First-principles data

Compound, Symmetry, Functional, Frequency of the strongest IR mode [cm^-1], IR intensity of the most intense mode [km/mol], Infrared intensity sum [km/mol], Highest polar LO phonon frequency [cm^-1]
Ba2HfSe4, I4/mmm, r2SCAN+rVV10 and r2SCAN, 242, 1052, 2957, 283